compound, space group, case, theory, surface energy per unit area [J/m2]
InPd3Sc4, Im-3m, (110)-oriented surface, DFT-r2SCAN, 1.13
Ni3Hf, R-3m, "(10-11)-oriented surface, spin-paired calculation", r²SCAN+rVV10, 2.88